a-InGaZnO4:H_i (N = 168 atoms, sample 3) was studied in r2SCAN + transition-state theory (remark: a learned potential made the glass; the activation energy is too high, to judge by measurements), where its activation energy for defect diffusion (charge +1, 100–400 °C) equals 1.33 eV and its log10 of the diffusion prefactor in cm²/s (charge +1, 100 to 400 °C) equals -1.5.